First-principles data

At the GGA-PBEsol level, ordered Na0.5Li0.5NbO3 (space group No. 146) (+2% biaxial strain in (11-20), no Poisson relaxation) shows an elastic strain energy of 6.119 meV per atom and a ⟨σ_∥⟩ (tension positive) of 4.301 GPa.
At the MACE-MPA-0 (machine-learned potential) level, a sheet of ordered WS1.5Se0.5 (uniaxial Δa/a_0 = +1.5%, with a the shortest lattice vector) shows an elastic strain energy of 2.584 meV per atom and an in-plane uniaxial stress (+ tensile, − compressive) of 1.825 N/m.
According to PET-OMAD-S (machine-learned potential), Hf5NbC6 (space group No. 12) (biaxial ε_∥ = +1.2%, (001) plane) has an elastic strain energy of 4.693 meV per atom and a ⟨σ_∥⟩ (tension positive) of 5.136 GPa.
At the GGA-PBE level, delta-WN (space group No. 187) (uniaxially strained by +2.4% along [1-100]) (remark: doubtful) shows an elastic strain energy of 9.384 meV per atom.
According to MS2, ordered Cs0.5K0.5Cl (space group No. 166) (biaxial ε_∥ = +0.5%, (0001) plane) has an elastic strain energy of 0.005 meV per atom and a ⟨σ_∥⟩ (tension positive) of 0.102 GPa.
At the MACE-MPA-0 (machine-learned potential) level, rutile SnO2 (space group No. 136) (biaxial ε_∥ = -1.6%, (001) plane) shows an elastic strain energy of 5.420 meV per atom and a ⟨σ_∥⟩ (tension positive) of -4.416 GPa.
According to GGA-PBEsol, orthorhombic La2TiO5 (biaxial ε_∥ = -1%, (010) plane) has an elastic strain energy of 1.741 meV per atom and a ⟨σ_∥⟩ (tension positive) of -1.786 GPa.
According to GFN1-xTB (tight binding), chlorargyrite (AgCl) (uniaxially strained by -1.6% along [001]) has an elastic strain energy of 1.449 meV per atom and a uniaxial tensile stress (negative in compression) of -1.364 GPa.
According to PET-OMat-S+D3(BJ) (machine-learned potential), γ-P3N5 (biaxial ε_∥ = -3.6%, (001) plane) has an elastic strain energy of 45.24 meV per atom and a ⟨σ_∥⟩ (tension positive) of -23.33 GPa.
According to GGA-PBEsol, SiP2O7 (space group P63/m) (+1.5% biaxial strain in the (0001) plane) has an elastic strain energy of 1.741 meV per atom and a ⟨σ_∥⟩ (tension positive) of 2.087 GPa.
According to GGA-PBE, shandite-type Pd3Pb2S2 (uniaxially strained by +2% along [11-20]) has an elastic strain energy of 1.111 meV per atom and a uniaxial tensile stress (negative in compression) of 0.808 GPa.
According to r²SCAN, In2Ga2P3As (space group R3m) (+3% uniaxial strain along [0001]) has an elastic strain energy of 8.618 meV per atom and a uniaxial tensile stress (negative in compression) of 3.962 GPa.
According to GGA-PBEsol, FeNiB2 (space group No. 38) (biaxial ε_∥ = -1.5%, (001) plane) (remark: doubtful) has an elastic strain energy of 5.790 meV per atom.
At the GGA-PBE level, beta-Si3N4 (uniaxially strained by +3% along [11-20]) (remark: doubtful) shows an elastic strain energy of 9.281 meV per atom.
According to PET-OMat-S (machine-learned potential), β′-AgZn (space group No. 221) (uniaxially strained by +2% along [111]) has an elastic strain energy of 2.443 meV per atom and a uniaxial tensile stress (negative in compression) of 2.336 GPa.
According to GGA-PBE, ordered Si0.5Ge0.375Sn0.125 (space group No. 8) (+2.4% strain along the [010] axis, no transverse cell relaxation) has an elastic strain energy of 5.616 meV per atom and a uniaxial tensile stress (negative in compression) of 3.177 GPa.
According to PET-OMat-S (machine-learned potential), Al7Te10 (space group R32) (-0.5% biaxial strain in the (10-10) plane) has an elastic strain energy of 0.214 meV per atom and a ⟨σ_∥⟩ (tension positive) of -0.209 GPa.
At the r²SCAN level, HgTe (space group No. 154) (+1% biaxial strain in (0001), no Poisson relaxation) shows an elastic strain energy of 0.516 meV per atom and a ⟨σ_∥⟩ (tension positive) of 0.241 GPa.
According to GGA-PBE, Zr10Al6O (space group No. 162) (biaxial ε_∥ = -3.6%, (11-20) plane) (remark: doubtful) has an elastic strain energy of 32.49 meV per atom.
At the GGA-PBE level, ordered Ba0.5Sr0.5F2 (space group No. 31) (sheared by +2.4% between the [010] and [100] axes) shows an elastic strain energy of 0.791 meV per atom and a shear stress of 0.615 GPa.
According to SCAN, Hg7SeSTe5 (space group Cm) (+1.5% biaxial strain in the (001) plane, other dimensions held) has an elastic strain energy of 4.428 meV per atom and a ⟨σ_∥⟩ (tension positive) of 1.426 GPa.
At the PET-OMat-S+D3(BJ) (machine-learned potential) level, 2H-WSe2 (biaxial ε_∥ = +1%, (0001) plane) shows an elastic strain energy of 2.737 meV per atom and a ⟨σ_∥⟩ (tension positive) of 2.150 GPa.
According to PET-OMat-S+D3(BJ) (machine-learned potential), GeSi2O6 (space group No. 21) (biaxial ε_∥ = +2.4%, (100) plane) has an elastic strain energy of 8.719 meV per atom and a ⟨σ_∥⟩ (tension positive) of 3.949 GPa.
According to PET-OMat-S (machine-learned potential), CsKPdBr4 (space group No. 47) (sheared by +4.5% between the [100] and [010] axes) has an elastic strain energy of 0.898 meV per atom and a shear stress of 0.155 GPa.
According to GGA-PBEsol, kesterite Cu2ZnSnS4 (uniaxially strained by +1.5% along [001]) has an elastic strain energy of 0.675 meV per atom and a uniaxial tensile stress (negative in compression) of 0.802 GPa.
According to MACE-MPA-0 (machine-learned potential), GaAlO3 (space group R3c) (+1% uniaxial strain along [1-100]) has an elastic strain energy of 0.910 meV per atom and a uniaxial tensile stress (negative in compression) of 3.114 GPa.
At the PET-OMAD-S (machine-learned potential) level, ordered Mg0.2Cd0.8Se0.4Te0.6 (space group No. 119) (uniaxially strained by -1.5% along [110]) shows an elastic strain energy of 0.513 meV per atom and a uniaxial tensile stress (negative in compression) of -0.349 GPa.
At the GGA-PBEsol level, SiCO4 (space group No. 4) (biaxial ε_∥ = +2.4%, (010) plane) shows an elastic strain energy of 6.118 meV per atom and a ⟨σ_∥⟩ (tension positive) of 3.674 GPa.
At the MACE-MPA-0 (machine-learned potential) level, t-LaNbO4 (+3% biaxial strain in (001), no Poisson relaxation) shows an elastic strain energy of 21.13 meV per atom and a ⟨σ_∥⟩ (tension positive) of 7.121 GPa.
According to GGA-PBEsol, 2H-GaP (uniaxially strained by -0.5% along [11-20]) has an elastic strain energy of 0.243 meV per atom and a uniaxial tensile stress (negative in compression) of -0.717 GPa.
According to MACE-MPA-0 (machine-learned potential), Ti4CoNi3Si4 (space group No. 6) (biaxial ε_∥ = -1%, (001) plane) has an elastic strain energy of 2.182 meV per atom and a ⟨σ_∥⟩ (tension positive) of -2.683 GPa.
At the rigid-ion Morse (force field) level, BaSrTi2O6 (space group Cm) (-1.5% biaxial strain in the (001) plane) (remark: doubtful) shows an elastic strain energy of 4.255 meV per atom and a ⟨σ_∥⟩ (tension positive) of -3.783 GPa.